Computed values

compound	space group	method	result
Zr$_3$TiAg$_4$In$_4$	P$\bar{4}$3m	PBEsol	E$_{form}$ -0.07 eV atom⁻¹
TiMoPt2Al4	Pmmm	r2SCAN+SOC	volume per atom 14.9 Å³/atom